crystal, symmetry, method, result
K2AgAuH6, "I4/mmm, #139", PET-MAD-S 1.6 (machine-learned potential), volume 14 Å³ per atom
PbHg2ZnSe4, "Pm, #6", PBEsol, formation energy -0.3 eV per atom